Within r²SCAN, Al on Zn's site next to Cu on Zn's site in wurtzite ZnO [P63mc] (charge 0, C1 symmetry, local vibrational mode: the highest of 7, mainly a stretch of O-Al) (remark: its lab check passed, but had no case like this; the structure may be metastable in r2SCAN) is found to have a harmonic wavenumber of 759 cm-1 and a harmonic wavenumber (¹⁸O in place of ¹⁶O at an O 1.75 Å from the defect's Al) of 734 cm-1.
a single S adatom on monolayer 1T-SnS2 was studied in HSE06+D3(BJ)//r2SCAN+rVV10 (remark: not checked against measurements), where its adsorption energy from the free atom (negative if bound) equals -2.114 eV.
Cleavage fracture on a (111) plane decorated with Ag_Cu substitutional defects in copper (Cu) [Fm-3m, cubic] (9.04 Ag atoms/nm² (1 per 2 primitive surface cells), charge-neutral supercell, cleaved between atomic layers 2.06 Å apart) was studied in RPBE on rescaled r2SCAN geometries (remark: not checked against measurements), where its change in the rigid work of separation per Ag atom (from the pure crystal's) equals -0.34 eV, its peak traction (in rigid separation, estimated at r2SCAN's peak opening) equals 14.0 GPa and its relative change in the peak traction (from the pure crystal's, estimated at r2SCAN's peak opening) equals -19.1 %.
Within PBEsol on r2SCAN+rVV10 geometries, a T-phase (P4mm) PbZr0.5Ti0.5O3 (001) layer between two grounded Rh (001) contacts (thickness 17 cation planes, (Zr,Ti)O2 terminal planes, ordered Zr/Ti alloy, electrode fcc Rh matched to the film lattice, ideal abrupt monodomain model) (remark: the same calculation in HSE06 missed its lab check; the electrode is strained by up to 6.0%) is found to have an electron barrier (interface that the polarization points away from) of 1.20 eV, an electron barrier (interface that the polarization points toward) of 0.33 eV, a hole barrier (interface that the polarization points away from) of 1.20 eV and a hole barrier (interface that the polarization points toward) of 2.07 eV.
Interstitial H at the perfect 60° dislocation in Si [Fd-3m] (Burgers vector 1/2⟨110⟩, line along ⟨110⟩, glide plane (111), core structure: glide set, with a 5/7 ring and its core atoms paired along the line, one defect per 15.4 Å of line) was studied in r²SCAN (remark: this method missed its lab check; the clean dislocation would itself be charged), where its binding energy to the dislocation (positive if they attract, Fermi level at mid-gap, charge 0 at the core and +1 in the bulk) equals 0.87 eV.
Within HSE06 on r2SCAN geometries, an In atom (bonded to 6 O; 2.59 Å from the defect) at interstitial H (charge +1; as a hydroxyl; nearest metals In at 2.6 Å, In at 2.6 Å, Ga at 2.6 Å, Ga at 2.7 Å and In at 3.0 Å) in amorphous In-Ga-Zn oxide (In:Ga:Zn = 3:2:1) (remark: such values missed their lab check, which had only other elements; a learned potential made the glass; the sign means little, as η is near 1) is found to have a quadrupole coupling C_Q of ¹¹⁵In of -111 MHz.
boron nitride (BN) [P63/mmc, hexagonal] (layered hexagonal, shear on the (10-10) plane toward [-12-10], all other stress components held at zero) was studied in r2SCAN+rVV10, where its distance between the B-N neighbours that the load stretches most (at 0% shear strain) equals 1.443 Å and its distance between the B-N neighbours that the load stretches most (at 1.4% shear strain) equals 1.448 Å.
β-Si3N4(10-10) with 4.5 NH2 and 4.5 NH per nm², after replacing 1.5 NH2 per nm² by Br (1.32 nm² supercell) was studied in r2SCAN+rVV10 (remark: from a provisional projection), where its mean Br-Si ICOHP (added Br bonded to 1 Si) equals -5.79 eV and its mean Br-Si bond order ICOBI (added Br bonded to 1 Si) equals 0.77.
the reaction SiH2I2* → SiHI2* + H* on Si-terminated MnP-type RhSi(011) (axes b < a < c) precovered with 4.4 CH2CHCH2 per nm² (supercell area of 1.58 nm²) was studied in harmonic transition-state theory on optB88-vdW//rev-vdW-DF2 (remark: the same calculation in rev-vdW-DF2 missed its lab check on clean surfaces' barriers; the barrier may be too low, as DFT didn't follow the whole path), where its log10 of the forward rate constant in s⁻¹ (200 °C) equals -0.7, its log10 of the forward rate constant in s⁻¹ (300 °C) equals 1.7, its log10 of the forward rate constant in s⁻¹ (400 °C) equals 3.3 and its log10 of the reaction probability per collision from the gas (300 °C, if the layer doesn't block it) equals -10.0.
One impact of a neutral 5 eV Cl atom on monoclinic HfO2(-111) after fluorination to a coverage of 18.3 F/nm² (perpendicular incidence, target point 0.1 Å from the highest Hf, line 0.54 Å from F lying 1.8 Å above the top and 0.10 Å from Hf lying at the top, substrate at 0 K, depth zero at the host's highest atom and negative above it) was studied in r2SCAN molecular dynamics (remark: the total energy wasn't well conserved; one trajectory, not a mean), where its gain in potential energy (at 609.6 fs) equals 1.36 eV.
A Zn atom (bonded to 4 O; 2.46 Å from the defect) at interstitial H (charge +1; as a hydroxyl; nearest metals Zn at 2.4 Å, Zn at 2.5 Å, Zn at 2.5 Å, In at 2.8 Å and Zn at 2.9 Å) in amorphous In-Zn oxide (In:Zn = 2:1) was studied in HSE06 on r2SCAN geometries (remark: such values missed their lab check; a learned potential made the glass; the sign means little, as η is near 1), where its quadrupole coupling C_Q of ⁶⁷Zn equals -14.3 MHz.
The Al–Zr complex (Al_Y–Zr_Y) in cubic yttrium oxide (charge -1, on the Y site with 6 O at 2.25 to 2.33 Å, atom: Zr with 6 O at 2.01 to 2.23 Å, part of the defect) was studied in r2SCAN ΔSCF (remark: such values missed their lab check, which had only other elements), where its initial-state part of the Zr 3d shift (relative to Zr on Y's site at charge +1) equals -0.62 eV.
Re at the Ti position in rutile titanium dioxide (total spin moment of 2 μB in the +1 charge state and 3 μB in the 0 charge state, with a metastable structure in the +1 charge state) was studied in DD-r2SCAN + one-dimensional multiphonon theory with HSE06 coupling (remark: the carrier changes its orbital on the way; depends on the cell's size; from an extrapolated curve; other routes probably dominate; such values missed their lab check badly, and real capture can be far faster), where its direct multiphonon capture cross-section at 300 K (electron capture at charge +1) equals 7.6e-18 cm².
Within HSE, the Al–F complex (Al_Ga–F_i) in gallium nitride (GaN) (charge 0, spin 1/2, about Cs symmetry, nucleus: N with 4 Ga at 1.93 to 1.97 Å, 2.69 Å from the atom with the most spin) (remark: this charge is never the stable one) is found to have an isotropic ¹⁴N hyperfine coupling a of 16.0 MHz, an axial ¹⁴N hyperfine coupling b (A∥ = a + 2b) of 4.31 MHz, a quadrupole coupling eQVzz/h of ¹⁴N of 0.32 MHz, a field-gradient asymmetry η of 0.74, a net spin on the atom (in its Voronoi cell) of 0.078 electrons and a net s spin on the atom (in its PAW sphere) of 0.006 electrons.
Within LAK on r2SCAN geometries, the R3m phase of InGaZnO4 with tin impurities occupying 6.25% of the zinc lattice sites (7.7×10²⁰ per cm³) (ordered uncharged dopants in a crystal with separate gallium and zinc layers, r2SCAN-optimized lattice of the undoped material, spin-orbit effects ignored) (remark: the same calculation in HSE06 missed its lab check) is found to have an optical effective mass along c (undoped host with as many electrons in rigid bands) of 0.604 m_e and an optical effective mass perpendicular to c (undoped host with as many electrons in rigid bands) of 0.456 m_e.
Within r2SCAN ΔSCF, an In atom (with a share of the trapped electrons; neighbours O at 2.15, 2.17, 2.18 and 2.23 Å; nearest metal In at 2.96 Å; 3.28 Å from the defect) at interstitial H (charge -1; as a hydroxyl; nearest metals Ga at 2.4 Å, In at 2.5 Å, In at 2.6 Å, Ga at 3.1 Å and In at 3.2 Å) in amorphous indium-gallium oxide (1:1 In:Ga) (remark: not checked against measurements; a learned potential made the glass; metals trap two of the electrons, and in HSE06 such forms are almost never as stable as charge +1; includes a lasting rearrangement of the glass; without the cell's charged background, about 0.2 eV higher per unit of positive charge) is found to have a core-level In 3d binding-energy shift (relative to its element's mean in the defect-free film) of 0.08 eV.
Within HSE, Sb at the Zn position in zinc-blende ZnS is found to have an emission width at 300 K (hole capture at charge 0) of 0.45 eV.
Within LAK on r2SCAN geometries, a Ga atom (bonded to 4 O; 2.90 Å from the defect) at an O vacancy holding one H (charge +1; as H on metal; the missing O was bonded to 4 In; nearest metals In at 2.2 Å, In at 2.4 Å, In at 2.6 Å, In at 2.7 Å and Ga at 2.9 Å) in amorphous indium-gallium oxide (3:1 In:Ga) (remark: such values missed their lab check; a learned potential made the glass) is found to have a quadrupole coupling C_Q of ⁷¹Ga of 21.4 MHz.
Within HSE06 ΔSCF on r2SCAN+rVV10 geometries, a C atom (bonded to N and 2 C) of intact adsorbed aniline on clean In2O3(111) (bixbyite, space group Ia-3) (coverage = 0.56/nm2) (remark: not checked against measurements) is found to have a core-level C 1s binding-energy shift (relative to C bonded to N and 2 C in gaseous aniline) of 0.47 eV.
An ordered monolayer of the thiol C6H6S (R-SH → RS* + H*, R = phenyl, H* on a surface anion) on bare rutile GeO2(110) (3.74 molecules per square nanometre, with 2 in the computational cell) was studied in r2SCAN+rVV10 on rev-vdW-DF2 geometries (remark: not checked against measurements; sensitive to the slab's thickness), where its reaction energy per molecule (from the uncoated surface and the gas, negative if favourable) equals -1.51 eV.
An ordered alloy formed by replacing 1 out of every 16 Ru atoms with Cd in ruthenium (Ru) [P63/mmc, hexagonal] (neutral Ru15Cd supercell, space group P-6m2, uniaxial tension along [0001], all other stress components relaxed) was studied in r²SCAN (remark: run without spin, though a magnetic state lies lower at the highest stress), where its transverse strain (along [2-1-10], at 15% tensile strain) equals -2.8 % and its transverse strain (along [2-1-10], at 17.5% tensile strain) equals -3.2 %.
Within r2SCAN+rVV10, an individual Si atom on a defect-free, free-standing trigonal prismatic (1H) WS2 monolayer (at the landing position) (remark: within the noise) is found to have a harmonic wavenumber of the guest with the sheet held still (2nd highest mode) of 72 cm-1 and a harmonic wavenumber of the guest with the sheet held still (3rd highest mode) of 67 cm-1.
halite-structure MgO with 1 Zr plus 2 Li on the Mg sublattice, 16 formula units per cell (most stable of the configurations tested, unstressed, monoclinic Cm) was studied in r2SCAN+rVV10 (remark: not checked against measurements), where its share of O in the valence band edge equals 0.97, its share of Zr in the conduction band edge equals 0.77 and its share of O in the conduction band edge equals 0.22.
the gas-phase ligand exchange MoH2(EtCp)2 + SiH3N(CH3)2 → MoH(N(CH3)2)(EtCp)2 + SiH4 was studied in PW6B95-D3(BJ)//ωB97X-D3(BJ) (remark: not checked against measurements), where its reaction enthalpy at 298 K equals 71.2 kJ/mol.